First-principles data

Crystal & Case & Theory & Remark & 0 K thermochemical threshold energy [eV] \\
\hline
AsH2 + Br⁻ channel of DEA to gaseous AsH2Br & - & CCSD(T)//ωB97X-D3(BJ) & not checked against measurements & -0.73 \\
the gas-phase ion-pair formation e⁻ + Sc(OH) → Sc⁺ + OH⁻ + e⁻ & - & B2GP-PLYP-D3(BJ)//ωB97X-D3(BJ) & not checked against measurements & 9.63 \\
F⁺ fragment ion production via e⁻ + CH3CHF2 → CH3CHF + F⁺ + 2e⁻ in the gas phase & parent molecule: 1,1-difluoroethane & PBE0-D3(BJ)//ωB97X-D3(BJ) & - & 22.45 \\
the gas-phase dissociative electron attachment e⁻ + 2-C4F8 → CF3CFCFCF2⁻ + F & parent molecule: (E)-octafluoro-2-butene & r²SCAN-D4//ωB97X-D3(BJ) & not checked against measurements & 2.72 \\
F⁺ fragment ion production via e⁻ + BFCl → BCl + F⁺ + 2e⁻ in the gas phase & - & PBE0-D3(BJ)//ωB97X-D3(BJ) & not checked against measurements & 23.01 \\
the gas-phase ion-pair formation e⁻ + CF3SO3H → CF3SO3⁺ (rearranged) + H⁻ + e⁻ & parent molecule: trifluoromethanesulfonic acid & CCSD(T)//ωB97X-D3(BJ) & not checked against measurements & 12.45 \\
gas-phase ion-pair formation e⁻ + AlH2(NEtMe) → AlH2⁻ + NEtMe⁺ (rearranged) + e⁻ & - & CCSD(T)//ωB97X-D3(BJ) & not checked against measurements & 8.20 \\
gas-phase ion-pair formation e⁻ + Se(tBu)Cl → SeCl⁻ + tBu⁺ + e⁻ & - & PBE0-D3(BJ)//ωB97X-D3(BJ) & not checked against measurements & 6.83 \\
process e⁻ + SiCl3(O2CH) → SiCl3 + O2CH⁻ (dissociative attachment, gas phase) & - & ωB97M-V//ωB97X-D3(BJ) & not checked against measurements & 1.62 \\
the gas-phase dissociative ionization e⁻ + Zn(OSiH3) → Zn + SiH3O⁺ (rearranged) + 2 e⁻ & - & CCSD(T)//ωB97X-D3(BJ) & not checked against measurements & 8.35 \\
the gas-phase ion-pair formation e⁻ + ZnFI → ZnI⁺ + F⁻ + e⁻ & - & B2GP-PLYP-D3(BJ)//ωB97X-D3(BJ) & not checked against measurements & 9.97 \\
gas-phase dissociative electron attachment e⁻ + GaCl(OiPr) → GaCl⁻ + OiPr & - & ωB97M-V//ωB97X-D3(BJ) & not checked against measurements & 1.29 \\